Calculated properties

formula	symmetry	case	functional	remark	result
diamond cubic Si	-	copper–tin complex (Cu_{i}–Sn_{Si}), charge 0, spin 1/2, about C2v symmetry, nucleus: Si with 4 Si at 2.34 to 2.36 Å, 4.77 Å from the atom with the most spin, mean of 2 alike	HSE06	probably depends on the cell's size	net spin on the atom (in its Voronoi cell) 0.020 electrons; net s spin on the atom (in its PAW sphere) 0.006 electrons; net p spin on the atom (in its PAW sphere) 0.005 electrons
amorphous HfO2 with 6.7 F/nm²	-	ligand transfer F* + Sn(acac)2 → acac* + SnF(acac), which hands acac to a top Hf atom (originally bonded to 5 F and 1 O), 1.19 nm² cell	r2SCAN+rVV10	not checked against measurements; one patch of a glass that a learned potential made; the surface is metastable, as it has a lower form	energy of the most strongly bound state found (relative to the separated reactants) -2.60 eV; reaction energy (from the most strongly bound state found to the separated products) 1.93 eV
ZrCp2 adsorbed on Al-terminated D023-ZrAl3(110)	-	-	RPBE//rev-vdW-DF2	the same calculation in rev-vdW-DF2 missed its lab check	formation energy (against Zr(s), CH4(g) and H2(g)) 11.34 eV
InGaZnO4 (amorphous, low density, 4.75 g/cm³)	-	In atom (neighbours O at 2.09, 2.10, 2.14, 2.21 and 2.22 Å; nearest metal Ga at 2.99 Å; 3.76 Å from the defect) at an O vacancy with one H 3.1 Å away (charge 0; as H on metal; the missing O was bonded to 1 In, 1 Ga and 1 Zn; the metals nearest to the vacant site are In at 1.7 Å, Zn at 2.2 Å, Zn at 3.2 Å, In at 3.4 Å and Ga at 3.4 Å)	r2SCAN	a learned potential made the glass; this form is never the stable one in HSE06	net s spin on the atom (in its PAW sphere) 0.004 electrons; net p spin on the atom (in its PAW sphere) 0.002 electrons; net d spin on the atom (in its PAW sphere) 0.000 electrons
diamond(111), with one H on each top C atom, after adsorbing 1.1 O per nm²	-	reaction 1/2 O2(g) → O(surface), 0.88 nm² cell	HSE06//r2SCAN+rVV10	r2SCAN+rVV10 missed its lab check on metals	mean reaction energy (from zero up to this coverage) -1.54 eV
Ir(acac)(CO)2(ads) on Ir(100)	-	acac: acetylacetonate	detailed balance with unit sticking on RPBE//rev-vdW-DF2	the same calculation in rev-vdW-DF2 missed its lab check on binding energies	log10 of the desorption rate constant in s⁻¹ (200 °C) 8.1; log10 of the desorption rate constant in s⁻¹ (300 °C) 10.0; log10 of the desorption rate constant in s⁻¹ (400 °C) 11.3
short-circuited Mo(110)/Hf0.5Zr0.5O2(001)/Mo(110) capacitor with a polar Pca2_1 film	-	8 cation planes thick, ordered alloy, bcc Mo strained to fit the film, abrupt single-domain model, polarization counted from cubic fluorite, with Al in place of the metal of the electrode's first plane at its top interface, polarized toward the top interface	RPBE on r2SCAN+rVV10 geometries	the same calculation in HSE06 missed its lab check	electron barrier (interface that the polarization points away from) 1.28 eV; electron barrier (interface that the polarization points toward) 0.46 eV; hole barrier (interface that the polarization points away from) 2.85 eV; hole barrier (interface that the polarization points toward) 3.67 eV
x = 1.75 composition of a-SiOₓ modeled by Si40O70	-	reaction Si-Si + HBr → Si-Br + H-Si of one molecule with one Si-Si bond, at one 2.35 Å bond picked as typical, with the attacked Si bonded to 3 O and 1 Si, and the leaving Si to 3 O and 1 Si at angles of 106°, 109° and 117° to the bond, at the transition state	r2SCAN+rVV10	the glass is a bond-switching model; other bonds change too	imaginary wavenumber with the rest of the glass held still 601 cm-1; distance from the attacked Si to the leaving Si 2.79 Å; distance from the attacked Si to the molecule's Br 3.01 Å; distance from the molecule's Br to the transferred H 1.95 Å; distance from the leaving Si to the transferred H 1.64 Å
otherwise hydrogen-terminated Ge(001) 2x1 surface	-	reaction SiCl3* + H* → SiCl2* + HCl(g) (elimination from an adsorbed fragment; the group's Cl leaves with the other site's H, and its Si atom bonds to that site) at neighbouring atoms of two dimers in one row (Ge-SiCl3 and Ge-H), 2.56 nm² cell	HSE06-D3(BJ)//r2SCAN+rVV10 with a ωB97M-V cluster correction	not checked against measurements	reaction energy (to the separated products) 2.08 eV; reaction energy (to the adsorbed products, before desorption) 1.78 eV; desorption energy of the gaseous product 0.30 eV
lithium- and silicon-codoped wurtzite GaN, with 12.5% and 25% of cation sites occupied, respectively	-	stress-free, one quasi-random Ga30Si12Li6N48 cell, uniform polarization reversal through the layered hexagonal structure	LDA	the same calculation in r2SCAN+rVV10 missed its lab check; real films switch at far lower fields	intrinsic coercive field from the path's steepest slope (forward) 41.6 MV/cm; intrinsic coercive field from the path's steepest slope (backward) 47.2 MV/cm
cubic GaAs	-	hydrogen–magnesium complex (H_{i}–Mg_{Ga}), charge -1, spin 1/2, about Cs symmetry, nucleus: Mg with 1 H at 2.08 Å and 4 As at 2.53 to 2.58 Å, part of the defect, 2.08 Å from the atom with the most spin	HSE06	this charge is never the stable one; not fully relaxed; the isotropic part lacks core polarization	isotropic ²⁵Mg hyperfine coupling a -3.14 MHz; axial ²⁵Mg hyperfine coupling b (A∥ = a + 2b) -0.32 MHz
free-standing (001) slab of monoclinic (P21/c) ZrO2 with 6 cation layers	-	2×1 cell, bare, doped with 2 Lu for Zr and 1 O vacancy per 54 Å² cell, dopants in the outermost cation layer	r2SCAN+rVV10	not checked against measurements	mean effective coordination number of Lu 4.55; mean bond length of Lu 2.144 Å; mean Bader charge of Lu 2.08 e; shortest distance from Lu to Lu 4.12 Å; shortest distance from Lu to O vacancy 2.41 Å; mean change in the bond vectors far from the dopants 0.06 Å
zinc blende ZnS doped with 8.33% Ca on the cation sites	-	stress-free, one quasi-random Zn44Ca4S48 cell	r2SCAN	not checked against measurements	lattice constant a 5.459 Å
MoP	P-6m2, hexagonal	free-standing (11-20) nanofilm (thickness 0.65 nm), 4 atomic layers, with 5.6 H atoms/nm² adsorbed in an ordered layer on the top face, 300 K, current along [0001]	r2SCAN	not checked against measurements; magnetic here, unlike the bulk, perhaps spuriously; functionals differ widely on its moments	ballistic conductance per width 3.91 G₀/nm; ballistic conductance per cross-sectional area 0.468 ×10¹⁵ S/m²; ratio to the bulk's ballistic conductance per area 0.637; ratio to the bulk's conductivity (at the same constant relaxation time) 0.365; share of the ballistic conductance in the majority spin channel 50 %; ratio to the clean film's ballistic conductance (along the same crystal direction) 0.837
bilayer of a-SiO2 on top of a-InGaZnO4	-	added N atom (bonded to 1 Si at 1.70 Å, 2 Zn at 1.93 to 2.10 Å and 1 In at 2.12 Å; 0.3 Å into the amorphous InGaZnO4 from the interface) at an O vacancy with 2 N in place of 2 O beside it (charge +5; spin moment 1 μB; 1.4 Å into the amorphous InGaZnO4 from the interface) in a stack	r2SCAN ΔSCF on HSE06 geometries	atoms' shifts narrowly missed their lab check; one small model of the interface; the mean of any spin-split line; includes a wider rearrangement of the stack; an unsure alignment; atoms move off their sites; the defect has rebonded away from its first site	core-level N 1s binding energy (from the valence band maximum of amorphous InGaZnO4, calibrated to one measured line) 395.01 eV
an extra Mo atom in organosilicate glass (SiCOH) with CH2 as a quarter of its bridges	-	charge 0, mean over cells	r2SCAN	not checked against measurements; the glass is a bond-switching model; a lower path may be missing	barrier to migrate 10 Å from its lowest site 2.48 eV
amorphous In-Ga-Zn oxide (In:Ga:Zn = 1:2:1)	-	O atom (bonded to 3 Ga; 2.74 Å from the defect) at an O vacancy with one H 3.9 Å away (charge -1; as H on metal; the missing O was bonded to 2 Ga and 1 Zn; the metals nearest to the vacant site are Ga at 1.3 Å, Ga at 2.1 Å, In at 2.1 Å, Ga at 3.3 Å and Ga at 3.4 Å)	LAK on r2SCAN geometries	such values missed their lab check; a learned potential made the glass; metals trap two of the electrons, and in HSE06 such forms are almost never as stable as charge +1	quadrupole coupling C_Q of ¹⁷O 4.30 MHz
zinc-blende GaP	F-43m, cubic	substitutional hafnium on the gallium site (Hf_{Ga}), charge -1, spin 1, about C3v symmetry, nucleus: P with 3 Ga at 2.34 Å and 1 Hf at 2.48 Å, 2.48 Å from the atom with the most spin, mean of 3 alike	PBEsol on HSE06 geometries	-	net spin on the atom (in its Voronoi cell) 0.073 electrons
β-Si3N4(0001) with 6.0 F and 6.0 NH per nm², after adsorbing 4.0 HF per nm²	-	removal of one surface atom as NH3(g), 1.50 nm² cell	HSE06//r2SCAN+rVV10	not checked against measurements; a rebuilt layer, which a real surface needn't reach; an upper bound	removal energy (at the easiest site found, with any ligands taken from the surface) 0.77 eV
Si-Ge bond breaking by NH2O⁻(aq) in SiGe modeled as a Si(OH)3-GeH3 cluster	-	3 further explicit waters, etchant at 1 mol/L, associative path	B3LYP-D4/C-PCM	this method missed its lab check; ωB97M-V's barriers for Ge and SiGe are far above those from measured etch rates	Gibbs energy rise at 25 °C (between the two points that set ωB97M-V's barrier) 59.4 kJ/mol
amorphous In-Ga-Zn-O (In:Ga:Zn = 2:1:3)	-	Ga atom (neighbours O at 1.81, 1.83, 1.88 and 1.98 Å; nearest metal In at 2.99 Å; 2.44 Å from the defect) at interstitial H (charge +1; as a hydroxyl; nearest metals Ga at 2.4 Å, Zn at 2.6 Å, Zn at 2.7 Å, In at 2.7 Å and Ga at 3.0 Å)	HSE06 ΔSCF on r2SCAN geometries	not checked against measurements; a learned potential made the glass; without the cell's charged background, about 0.2 eV higher per unit of positive charge	core-level Ga 2p binding-energy shift (relative to its element's mean in the defect-free film) 0.25 eV
(101)-oriented alpha-cristobalite SiO2 with 4.9 Q3 Si-OH surface sites per nm²	-	those unreacted O-H bonds that were held in place (6 per cell) around the step O-MoCl3(OH)* + H2O → O-MoCl2(OH)2* + HCl (earlier: MoCl5 binds at O-H and loses Cl as HCl, then H2O replaces the grafted group's Cl with OH, releasing HCl), 1.6 nm² cell	finite-field PBEsol	not checked against measurements; each bond is taken as a local mode	summed infrared intensity of their stretches (before the step, field normal to the surface) 253 km/mol
hydroxylated anatase TiO2(001), with 4.7 terminal OH per nm²	-	O atom (in C6H18N3O3Ti; bonded to 2 O) of the adsorbed product of the step O-Ti(NMe2)3* + O3 → O-Ti(NMe2)2(NMeCH2-OOOH)* (earlier: Ti(NMe2)4 binds at O-H and loses NMe2 as HNMe2), coverage 0.78 per nm²	PBEsol ΔSCF on r2SCAN+rVV10 geometries	not checked against measurements; the real surface's full reconstruction is left out; the product may have lower forms; less sure, as electrons probably drifted into a level that the hole pulls down	core-level O 1s binding-energy shift (relative to O bonded to 2 O in gaseous O3) -7.07 eV
H at an interstitial site in amorphous In-Ta oxide (In:Ta = 5:1 at. ratio)	-	charge +1, as a hydroxyl whose O is bonded to Ta at 2.13 Å, In at 2.19 Å, with the next O 1.62 Å from H	r2SCAN	a learned potential made the glass; this method's wavenumbers just missed their lab check	harmonic O-H stretch wavenumber 3009 cm-1; O-H bond length 0.998 Å; Bader charge of H 0.61 e
hexagonal InN	-	substitutional carbon on the nitrogen site (C_{N}), neutral, 1 unpaired electron, averaged over directions	r2SCAN + T-matrix and Boltzmann transport	this method missed its lab check; leaves out scattering by the defect's spin or reorientation; rough, as its electronic state depends on the k-points; sensitive to a small gap between the defect's levels	threshold defect concentration (lowering the lattice thermal conductivity at 300 K by 10%) 7.3e+18 cm⁻³; threshold defect concentration (lowering the lattice thermal conductivity at 300 K by 50%) 9e+19 cm⁻³
chlorinated α-Al2O3(0001) bearing 5.1 nm⁻² terminal Cl and 5.1 nm⁻² bridging OH	-	reaction O-H* + WF6 → O-WF5* + HF (first ligand exchange), 1.37 nm² cell	HSE06-D3(BJ)//r2SCAN+rVV10	not checked against measurements; other bonds change too	reaction energy (from the separated reactants to the separated products) 1.87 eV; reaction energy (from the separated reactants to the adsorbed products, before desorption) 1.49 eV; desorption energy of the gaseous product 0.39 eV
one Sr atom on a substrate-free GaS single layer with an isolated S vacancy in the uppermost S plane	-	where it lands from above, in a periodic sheet of 63 atoms	r2SCAN+rVV10	-	highest filled level relative to the vacuum (on the atom's side) -4.21 eV; lowest empty level relative to the vacuum (on the atom's side) -2.73 eV
Pca2₁ HfO2 with Al on 3.12% and V on 3.12% of the cation sites	-	stress-free, one quasi-random Hf30AlVO64 cell, uniform polarization reversal with the polar and spacer layers swapping roles	r2SCAN+rVV10	-	mean travel of the anions relative to the cations 0.504 Å; effective charge of an anion over its travel -1.94 e
c-In2O3	-	substitutional silicon on the oxygen site (Si_{O}), charge +4, Si relaxed off the site, like an interstitial beside a vacancy, no free-carrier scattering, 1e20 defects/cm³	r2SCAN + T-matrix and Boltzmann transport	this method missed its lab check on dopants that give free carriers; the defect's scattering is probably a little low	reduction of the lattice thermal conductivity at 300 K 52 %; added thermal resistivity at 300 K 82 m K/kW
CH2N* → CH2* + N*, Al/Cu-terminated η2-CuAl(001), axes b < c < a	-	-	harmonic transition-state theory on rev-vdW-DF2	this method missed its lab check on barriers; a structure isn't fully relaxed	log10 of the forward rate constant in s⁻¹ (200 °C) -6.2; log10 of the forward rate constant in s⁻¹ (300 °C) -2.8; log10 of the forward rate constant in s⁻¹ (400 °C) -0.4
amorphous indium zinc oxide with an atomic In:Zn ratio of 1:5	-	O atom (bonded to 4 Zn; 3.11 Å from the defect) at an O vacancy holding one H (charge +1; as H on metal; the missing O was bonded to 1 In and 3 Zn; nearest metals Zn at 2.0 Å, Zn at 2.2 Å, In at 2.6 Å, Zn at 2.7 Å and Zn at 3.2 Å)	HSE06 on r2SCAN geometries	such values missed their lab check; a learned potential made the glass	quadrupole coupling C_Q of ¹⁷O -2.67 MHz
ZrSiO4	I41/amd	La on Zr's site next to a vacancy of O, charge 0, spin 1/2, about Cs symmetry, nucleus: Zr with 7 O at 2.06 to 2.26 Å, 3.17 Å from the atom with the most spin	PBEsol on HSE06 geometries	this charge is never the stable one	quadrupole coupling eQVzz/h of ⁹¹Zr -44.2 MHz; net spin on the atom (in its Voronoi cell) 0.059 electrons